Computed values

tetragonal Ag<sub>3</sub>Ba<sub>2</sub>Ga<sub>4</sub>Pd (P-4m2, tetragonal) / r2SCAN meta-GGA / DOS within ~0.2 eV of E<sub>F</sub>: 0.532 states/eV per atom